Simulation summary

* KMgNiO6I (P312): LDA+U total magnetic moment per atom 0.20 Bohr magnetons per atom
* Pb3ZrS8, two-dimensional crystal, lattice fixed to that of ZrSn3S8: GGA-PBE VBM depth below vacuum 6.45 eV
* ordered In0.5Ga0.5S (P-3m1), lattice fixed to that of InGaSe2: rVV10 theoretical bandgap energy 0.39 eV
* TaBiSe4 (Cm): GGA-PBE heat of formation -0.43 eV atom⁻¹
* trinickel tellurate (Ni3TeO6) (R3), -2% equibiaxial strain in (0001): r2SCAN meta-GGA electron band mass 0.40 m_0
* In2O (Pn-3m): WC density of states within about 0.2 eV of the Fermi energy 0.502 states/eV per atom
* anti-K2NiF4-type Ca4P2O, +1.5% equibiaxial strain in (110): GGA-PBE electron band mass 0.28 m_0
* GaInCd3O6 (R3m), lattice fixed to that of Cd3InAlO6: GGA-PBEsol mean distance to the closest neighbouring atom 2.128 Å, avg. NN distance at the Ga site (6 neighbors) 2.163 Å
* ordered W0.5Mo0.5Te2, two-dimensional crystal, in-plane εxx = εyy = -1%: GGA-PBEsol VBM depth below vacuum 4.81 eV
* CCoTS (Cu2CoSnS4) (Fmm2), -1% equibiaxial strain in (001): SCAN total magnetic moment per atom 0.00 Bohr magnetons per atom
* In2CdGeO6 (P-6m2), pressurized to 8 GPa: GGA-PBE unit cell dimension a 3.490 Å, unit-cell parameter c 12.17 Å, crystal density 6.606 g/cm³, mean distance to the closest neighbouring atom 1.990 Å, minimum first-shell distance around Cd 2.015 Å, maximum distance from Cd to its first-shell neighbors 2.015 Å
* MoHfN2 (P-3m1): GGA-PBE heat of formation -0.85 eV atom⁻¹
* Ti3Nb3Al2C4 (P3m1), +1% biaxial strain in the (0001) plane: PET-OMAD-S (machine-learned potential) average volume per atom 12.9 Å^3/atom
* gallium(III) arsenide (GaAs): PBE+D3(BJ) heat of formation -0.31 eV atom⁻¹; vs experiment: formation enthalpy = -71 kJ/mol (298 K)
* ordered CdS0.5Se0.5 (R3m), -1% equibiaxial strain in (0001): GGA-PBEsol perpendicular strain ε⊥ along the (0001) normal 0.906 %
* WTi2HfO8 (Imm2): MACE-MPA-0 (machine-learned potential) GH 78.17 GPa, modulus of elasticity (Hill average) 205.6 GPa, Hill-averaged Poisson ratio 0.315, polycrystalline P-wave velocity 6.463 km/s, transverse sound velocity vt of the polycrystalline aggregate 3.357 km/s, θD from elastic constants 492.8 K